crystal; symmetry; theory; magnetic moment per atom [Bohr magnetons per atom]
NbMnB; #63; r2SCAN meta-GGA; 0.00